DFT results

* orthorhombic InGaAs2(010) surface (Pmc21), 14.4 Å slab: r2SCAN+D3(BJ) surface energy σ 0.70 J m⁻²